Calculated properties

r2SCAN+rVV10//rev-vdW-DF2 gives (CH3)2NNH2* → N(CH3)2* + NH2* on CO-precovered Rh(111) (9.9 CO/nm²) (periodic surface cell of 1.01 square nanometres) (remark: the same calculation in rev-vdW-DF2 missed its lab check on clean surfaces' barriers; the surface itself rearranges; the energy of spin polarization is rev-vdW-DF2's; the layer rearranges into a higher form than its reference, and a lower one may exist; the saddle is mainly another motion than the bond's breaking; the slab's lower magnetic state isn't used) an activation barrier from the adsorbed reactant of 1.87 eV and an energy of the transition state less that on the clean surface, both relative to the gas of 1.23 eV.